Simulation summary

gas-phase abstraction Hf(N(CH3)2)3Cp + H → Hf(CH3NCH2)(N(CH3)2)2Cp + H2
functional: transition-state theory with Eckart tunneling on ωB97M-V//ωB97X-D3(BJ)
remark: not checked against measurements
log10 of the reaction probability per collision (100 °C, high-pressure limit): -3.7
log10 of the reaction probability per collision (200 °C, high-pressure limit): -3.4
log10 of the reaction probability per collision (300 °C, high-pressure limit): -3.2
log10 of the reaction probability per collision (400 °C, high-pressure limit): -3.0

calcium disilicide (R-3m), vacancy–O defect pair (V_Si–O_i), Si vacancy at Wyckoff 6c, nearest Si neighbor at 2.38 Å
functional: GGA-PBEsol
remark: not checked against measurements
formation energy relative to that of O's most stable site (extreme Ca-rich limit, where a native defect costs no energy): 0.15 eV
formation energy relative to that of O's most stable site (extreme Si-rich limit, where a native defect costs no energy): 1.55 eV
formation energy relative to that of O's most stable site (chemical potentials midway between their two extremes): 0.85 eV

reaction Ru(acac)2(CO)2* → Ru(CH3C(O)CC(CH3)O)(acac)(CO)2* + H* on Al-terminated RuAl(100) precovered with 1.9 acac per nm², 1.61 nm² cell, acac: acetylacetonate
functional: harmonic transition-state theory on rev-vdW-DF2
remark: this method missed its lab check on clean surfaces' barriers; an adsorbed state may be short-lived; may be too fast, as any rise to the separated fragments isn't counted
log10 of the forward rate constant in s⁻¹ (200 °C): 7.4
log10 of the forward rate constant in s⁻¹ (300 °C): 8.3
log10 of the forward rate constant in s⁻¹ (400 °C): 8.9

mono-H-terminated diamond(100)-(2×1) with one H per dimer atom, etch step (*C)2(*CH)CH + HF(g) → (*C)2CHF + *CH2 (HF breaking the C-C dimer bond), periodic slab with a lateral area of 1.01 nm²
functional: r2SCAN+rVV10
C-F distance at the transition state (a bond that the reaction forms): 2.31 Å
C-H distance at the transition state (a bond that the reaction forms): 1.14 Å
F-H distance at the transition state (a bond that the reaction breaks): 1.71 Å
C-C distance at the transition state (a bond that the reaction breaks): 2.49 Å
lower bound on the transition state's imaginary frequency: 220 cm-1

hafnon (hafnium silicate), La–B defect pair (La_Hf–B_Si), charge -1, Cs symmetry, local vibrational mode: the highest of 2, in a phonon gap
functional: HSE06 at r2SCAN's lattice
remark: its lab check passed, but had no case like this
harmonic wavenumber: 760 cm-1

Si-H bond of SiH2(SiH3)-H, a model cluster for silicon, oxidized by aqueous H2O2 in the presence of HCl, 3 extra explicit H2O, preassociated etchant at 1 mol/L, concerted oxidation
functional: ωB97M-V/C-PCM//B3LYP-D4
remark: this method missed its lab check; probably too high, as this functional overestimates saddles with a long O-O bond
Gibbs energy barrier at 25 °C (largest rise from the reactants or any minimum reached first): 143.4 kJ/mol
log10 of the Eyring rate per bond in s⁻¹ (25 °C, 1 mol/L of preassociated etchant): -12.3

bare (111)-oriented aluminum surface, ordered monolayer of the phosphonic acid C12H27O3P (R-PO(OH)2 → RPO3* + H2, R = dodecyl), molecules packed at 4.84 per nm², 1 to a cell
functional: BEEF-vdW on rev-vdW-DF2 geometries
remark: not checked against measurements
work function of the uncoated surface: 4.32 eV

bare Pt(111), ordered monolayer of the amine C12H27N (R-NH2 → RNH2*, R = dodecyl), 4.28 molecules per nm², 2 per cell
functional: optB88-vdW on rev-vdW-DF2 geometries
remark: not checked against measurements; noisy by about 0.05 eV
work function of the uncoated surface: 6.00 eV

O-vacancy defect near the interface between Si2N2O and Si(001), site in the amorphous Si2N2O film, 1.9 Å off interface 1, CN = 2 (Si)
functional: r²SCAN
remark: one site in one model; a metastable level in HSE06; the same calculation in HSE06 missed its lab check
transition level above valence band of Si (+2/+1): 0.15 eV

2H-molybdenum disulfide, O–Cl defect pair (O_S–Cl_S), 2H polytype, at the measured lattice, charge +1, C3v symmetry, local vibrational mode: the 2nd highest of 3, 2-fold degenerate
functional: GGA-PBEsol
harmonic wavenumber: 501 cm-1

interstitial hydrogen near the interface of a HfO2 layer on In-terminated InAs(001), 1.3 Å into the InAs from interface 1, the upper cation-terminated (001) face of InAs against HfO2, bonded to 1 O at charge +1, bonded to 1 O at charge -1
functional: HSE
remark: one site in one model; one charge is only metastable; the H stays a proton, with its electrons on the stack's own atoms; its depth differs with its charge; this method missed its lab check
transition level above valence band of amorphous HfO2 (0/-1): 1.88 eV
transition level below conduction band of amorphous HfO2 (0/-1): 3.68 eV

gas-phase reaction Nb(CH3)3Cl2 + HCOOH → Nb(HCOO)(CH3)2Cl2 + CH4
functional: PW6B95-D3(BJ)//ωB97X-D3(BJ)
remark: the same calculation in ωB97M-V missed its lab check on transition metals' reaction enthalpies
reaction enthalpy at 298 K: -140.8 kJ/mol

Ni2Si (Pnma), Cu on Si's site
functional: PBEsol on r2SCAN geometries
remark: not checked against measurements
solution energy (against bulk Cu and bulk Si): 1.56 eV

Si-Si bond cleavage in SiF3-SiH2SiH3 (a cluster model of silicon) by F⁻ in aqueous solution, 3 extra explicit H2O, [etchant] = 1 M, associative pathway
functional: PBE0-D3(BJ)/SMD//B3LYP-D4
remark: this method missed its lab check; the change with temperature is unreliable
log10 of the Eyring rate per bond in s⁻¹ (80 °C, 1 mol/L of etchant): 2.1

pristine (001) facet of m-HfO2, surface Hf atom (bonded to 6 O, and to C of the adsorbate; 1.1 Å below the adsorbate-free surface's top heavy atom) beside reacted AlMe2(OiPr) (split into C4H10AlO (on Hf and O) and CH3 (on Hf)), surface concentration Γ = 0.95 nm⁻²
functional: r2SCAN+rVV10
remark: the surface is metastable, as it has a lower form; other products may be lower
shortest bond length Hf-O: 2.04 Å
longest bond length Hf-O: 2.55 Å
bond length Hf-C (to the adsorbate): 2.52 Å

H3O⁺-assisted cleavage of the Ga–N bond by HF in water for the GaCl2(H2O)-NHGa(OH)2(H2O) cluster model of GaN, 3 extra explicit H2O, [preassociated etchant] = 1 M, via initial coordination of the entering group to the metal
functional: ωB97M-V/C-PCM//B3LYP-D4
remark: this method missed its lab check; the metal has fewer neighbors than in many solids, so may react far more easily than its film; the metal may hold too few waters; ωB97M-V's barriers on metals are below measured ones; forms with a further bridge, which can be much lower, were left out
Gibbs energy barrier at 25 °C (largest rise from the reactants or any minimum reached first): 51.6 kJ/mol
log10 of the Eyring rate per bond in s⁻¹ (25 °C, 1 mol/L of preassociated etchant): 3.7

amorphous In-Ga-Zn oxide (In:Ga:Zn = 3:1:1), 11 O atoms (those within 4 Å of the defect) at an O vacancy (charge 0; the missing O was bonded to 4 In; nearest metals In at 1.9 Å, In at 2.3 Å, In at 2.6 Å, In at 2.6 Å and In at 2.8 Å)
functional: r²SCAN
remark: not checked against measurements; a learned potential made the glass; it may ionize in a larger cell
mean initial-state O 1s binding-energy shift (relative to the same atoms without the defect): 0.07 eV

gaseous CrO, name: chromium monoxide
functional: r2SCAN-D4//ωB97X-D3(BJ)
remark: a ground state's spin is unsure
adiabatic electron affinity: 1.25 eV

BN (F-43m), Ti on B's site, charge -1, spin 1, about Td symmetry, nucleus: Ti with 4 N at 1.89 Å, part of the defect and with the most spin
functional: DD-PBE0 on HSE06 geometries
remark: not checked against measurements
quadrupole coupling eQVzz/h of ⁴⁷Ti: 0.00 MHz

one Ga atom on free-standing monolayer 1H-WS2 with O in place of one S of the upper face
functional: r2SCAN+rVV10
remark: this method missed its lab check
binding energy (at its deepest site, against the free atom, positive if bound): 1.34 eV
energy relative to the free atom (at the transition state for passing through): 4.43 eV
energy relative to bulk Ga (at its deepest site): 1.69 eV
energy relative to bulk Ga (at the transition state for passing through): 7.46 eV
energy relative to an adatom on the pristine sheet (at its deepest site): -0.38 eV
energy relative to an adatom on the pristine sheet (at the transition state for passing through): 5.39 eV

iron monoaluminide(111) surface (Pm-3m), 16.4 Å thick slab, stepped cleavage, 4.02 × 6.96 Å surface cell, Al atom 0.23 Å below the topmost atom
functional: r²SCAN
remark: a lower, probably false magnetic state was set aside
Bader charge: 1.17 e
shortest Al-Fe distance: 2.447 Å

unstrained Si0.25Ge0.75(001) with an overlayer of SiO2, O atom (bonded to 2 Si at 1.62 to 1.67 Å with an angle of 119°; 3.1 Å from the defect's centre; 0.4 Å into the amorphous SiO2 from the interface) at a Ge dangling bond (backed by two Si and one Ge) (charge 0; spin moment 1 μB; 1.4 Å into the Si0.25Ge0.75 from the interface) in a stack
functional: r2SCAN ΔSCF on HSE06 geometries
remark: atoms' shifts narrowly missed their lab check; one small model of the interface; the alloy is an ordered stand-in; the mean of any spin-split line
core-level O 1s binding-energy shift (relative to the same atom without the defect): -0.05 eV

amorphous InGaZnO4 surface model (OH coverage = 6.9 nm⁻²), band of the bend of OH bonded to Ga and In (the higher in wavenumber of 2 such; one mode per cell) at the reacting site after the step O-Si(SiCl3)Cl2* + H2O → O-Si(SiCl3)Cl(OH)* + HCl (earlier: Si2Cl6 binds at O-H and loses Cl as HCl; SiCl3 = trichlorosilyl), lateral cell size 1.2 nm²
functional: r2SCAN+rVV10
remark: such values missed their lab check in r2SCAN+rVV10; one small patch, and a learned potential made the glass; the product may have lower forms
harmonic wavenumber: 960 cm-1
harmonic wavenumber with D in place of H: 724 cm-1

4H-silicon carbide, Cl–Be defect pair (Cl_C–Be_Si), C on h and Si on k, m = 0 μB at charge +1, m = 1 μB at charge 0, q = +1 in a metastable configuration
functional: r²SCAN
remark: depends on the cell's size; this method missed its lab check
transition level above valence band (+1/0): 2.08 eV
transition level below conduction band (+1/0): 0.53 eV

OsAl (Pm-3m), Ag migration by the vacancy mechanism, on Al's site, paired with a vacancy of Al
functional: r²SCAN
remark: this method missed its lab check; an upper bound
activation energy of diffusion at a fixed vacancy concentration: 2.64 eV

In0.5Ga0.5As(110) (clean surface), Cl atom (bonded to As of the surface) of reacted Cl2 (split into Cl (on In) and Cl (on As)), surface concentration Γ = 0.69 nm⁻²
functional: HSE06 ΔSCF on r2SCAN+rVV10 geometries
remark: its lab check passed, but had no case like this; the alloy is an ordered stand-in; other products may be lower
core-level Cl 2p3/2 binding energy (from the vacuum level of the adsorbate-free surface, calibrated to one measured line): 203.54 eV

AlCp adsorbed on Al-terminated D023-ZrAl3(110)
functional: rev-vdW-DF2
zero-point energy change on adsorption: 0.03 eV
net Bader charge on the adsorbate: 0.03 e
work function change on adsorption (one adsorbate per 1.47 nm²): -0.45 eV
highest harmonic wavenumber of the adsorbate: 3150 cm-1

hydrolytic cleavage of the silicon–oxygen bond of the SiO2 model compound Si(OH)3-OSi(OH)2F by H3O⁺ in aqueous acid, 3 extra explicit H2O, [etchant] = 1 M, associative pathway
functional: ωB97M-V/SMD//B3LYP-D4
remark: this method missed its lab check; a structure keeps a stray imaginary mode; probably too high, as the hydronium must stay beside the bond
gas-phase electronic part of the Gibbs energy barrier at 25 °C: 28.0 kJ/mol
continuum solvation part of the Gibbs energy barrier at 25 °C: -9.1 kJ/mol
zero-point part of the Gibbs energy barrier at 25 °C: 7.5 kJ/mol
thermal enthalpy part of the Gibbs energy barrier at 25 °C: -6.6 kJ/mol
entropic (-TΔS) part of the Gibbs energy barrier at 25 °C: 69.0 kJ/mol

wurtzite GaN with P on 2.08% of the anion sites, stress-free, Ga48PN47 cell
functional: DFT-LDA
remark: not checked against measurements
longitudinal sound speed along c at open circuit: 8.08 km/s

the reaction Al(CH3CH(CH2)CH3)3* → Al(CH3CH(CH2)CH3)2* + CH3CH(CH2)CH3* on Al/Sc-terminated Al3Sc(111) precovered with 6.9 Br per nm², 2.03 nm² cell
functional: harmonic transition-state theory on optB88-vdW//rev-vdW-DF2
remark: the same calculation in rev-vdW-DF2 missed its lab check on clean surfaces' barriers; may be too fast, as any rise to the separated fragments isn't counted
log10 of the forward rate constant in s⁻¹ (200 °C): -0.5
log10 of the forward rate constant in s⁻¹ (300 °C): 1.6
log10 of the forward rate constant in s⁻¹ (400 °C): 3.0
log10 of the reaction probability per collision from the gas (300 °C, if the layer doesn't block it): -7.7

pristine Si0.5Ge0.5(100) with buckled dimers in a p(2×2) arrangement, Cl atom (bonded to Al, and to Si of the surface) of intact adsorbed AlMe2Cl, surface concentration Γ = 0.82 nm⁻²
functional: r2SCAN on r2SCAN+rVV10 geometries
remark: one random arrangement of the alloy; at best metastable, as a reacted form is lower
Bader charge of Cl (ground state): -0.81 e
Bader charge of Cl (with the core hole, counting its charge): -0.09 e
adsorbate's gain of Bader electrons with the core hole (which overstates the charge transfer): 0.25

Mo(110) with no preadsorbed species, band of the antisymmetric deformation of CH3 bonded to three Mo (the higher in wavenumber of 2 such; one mode per cell) at the reacting site after the step NMe2* → NMe* + CH3* (earlier: NMe2 is adsorbed alone), lateral cell size 1.1 nm²
functional: GGA-PBEsol
remark: not checked against measurements; the product may have lower forms
infrared intensity (per cell, field normal to the surface): 0.1 km/mol